DFT results

r2SCAN gives tetragonal Ca₂ZnSi₂O₇ in P-42₁m, no. 113 a convex hull distance ΔE_hull of 8 meV per atom, an E_coh per atom of 5.90 eV/atom and a D_calc of 3.42 g/cm3. In experiments on it, the density is 3.357 g/cm³ (hardystonite, X-ray).

r²SCAN+U predicts that tetragonal MnFe₂F₆ in P4₂/mnm, no. 136 has a convex hull distance ΔE_hull of 2 meV per atom and a D_calc of 4.12 g/cm3.

r2SCAN predicts that rhombohedral neodymium aluminate (remark: 4f levels left out) has a convex hull distance ΔE_hull of 0.0 meV per atom and a D_calc of 6.86 g/cm3. As measured, it has a density of 6.89 g/cm³ (perovskite, from unit-cell volume).

r²SCAN+rVV10 gives orthorhombic RbYbBr₃ in Pnma, no. 62 a convex hull distance ΔE_hull of 9 meV per atom, an E_coh per atom of 3.64 eV/atom, a D_calc of 4.87 g/cm3 and a formation energy with SOC of -2.108 eV/atom.